Computed values

Pt2PdSi [I4/mcm]; r2SCAN, from the optical spectrum; free-carrier plasma energy 2.86 eV
SnY2C [P63/mmc, hexagonal]; r2SCAN+rVV10, from the optical spectrum; free-carrier plasma energy 4.36 eV
GaMg2Li [P63/mmc, hexagonal]; r2SCAN, from the optical spectrum; free-carrier plasma energy 3.89 eV
AuRb [I41/amd, tetragonal]; r2SCAN, from the optical spectrum; free-carrier plasma energy 3.97 eV
YSrB4 [P6/mmm, hexagonal]; r2SCAN, from the optical spectrum; free-carrier plasma energy 3.69 eV
PdPo [P63/mmc, hexagonal]; r2SCAN, from the optical spectrum; free-carrier plasma energy 6.33 eV
Pt2CaNaP2 [P-6m2, hexagonal], wavelength: 633, thickness: 10; PBEsol, from the optical spectrum; free-carrier plasma energy 5.74 eV
LuSe3 [P4/nmm, tetragonal]; r2SCAN+rVV10, from the optical spectrum; free-carrier plasma energy 6.66 eV